Calculated properties

With WC, we obtain for the neutral F self-interstitial (F_{i}) in MnNiF4 in Cmmm, orthorhombic (24-atom supercell) a net spin magnetisation per cell of 11 μ_B and a maximum site-projected spin moment of 4.513 μ_B.

With GGA-PBEsol, we obtain for a Ga-for-Ge substitution (Ga_{Ge}) (6-fold site) in ordered Ge1.5Si1.5N4 in R-3m, rhombohedral (1 of 6 replaced) a net spin magnetisation per cell of 0.998 μ_B and a maximum site-projected spin moment of 0.086 μ_B.